First-principles data

Formula; System; Method; Remark; Excess energy over the bulk corundum-type α phase (space group R-3c) and isolated H2O at 0 K [meV per cation]; Energy of the crystal that it was cut from relative to the bulk α (corundum, R-3c) phase [meV per cation]
unsupported (100) nanosheet of 6 cation layers taken from the θ polymorph of Al2O3 (C2/m); Miller indices referred to a 11.8 × 2.9 × 5.6 Å cell, 2×1 surface cell, 3 H2O adsorbed per 33 Å² cell on each surface; r2SCAN on r2SCAN+rVV10 geometries; not checked against measurements; -0.1; 54.6